Computed values

compound, symmetry, case, theory, remark, result
Zn₆S₂Se₃Te, #8, -2.4% axial strain in the [010] direction, HSE06@PBE, -, calculated band gap 1.8 eV
InSc₂Y₂N₅, #1, "P1-ordered, unlike-pair fraction 63%", DFT-LDA, doubtful: it includes the strain energy of another functional's geometry, energy relative to the C2/m order 5.398 meV/atom
Al₄PAs₃, #25, -, r2SCANh, -, calculated smallest direct gap 2.247 eV
BAl₂N₃, #156, -, GGA-PBEsol, -, volume 9 Å³ per atom
TiNbRu2, Fm-3m, -, GGA-PBE, -, bulk modulus 226 GPa
Ta2NbN3, P-6m2, -0.8% uniaxial strain along [1-100], GGA-PBE, doubtful, density of states within about 0.2 eV of the Fermi level 0.051 states/eV per atom
AlRuLa₂O₆, #87, -, MACE-MPA-0 (machine-learned potential), -, volume 12 Å³ per atom
dibismuth tritelluride, -, atomically thin sheet, HSE06@PBE, -, ionization potential 5.7 eV
In₃AsSb₂, #44, +0.75% isotropic strain within the (001) plane, PET-OMAD-S (machine-learned potential), -, "energy relative to the unstrained cell 0.650 meV/atom; mean in-plane stress, positive in tension 0.429 GPa"
AlIn₃O₆, #146, +1.6% isotropic strain within the (0001) plane, GGA-PBEsol, -, volume 12 Å³ per atom
Ge₂CO₂, #119, -, SevenNet-l3i5+D3(BJ) (machine-learned potential), doubtful: it relaxed to a cell whose proportions differ from the given one's by over 8%, volume 13 Å³ per atom
carbon, -, "atomically thin sheet, -0.5% in-plane uniaxial strain perpendicular to the shortest lattice vector", GGA-PBE, "doubtful: the k-mesh, or the interpolation on it, may be too coarse", mean distance to the nearest neighbour 1.415 Å; shortest distance from C to its first shell of neighbours 1.415 Å; longest distance from C to its first shell of neighbours 1.425 Å; transverse strain in the plane 0.202 %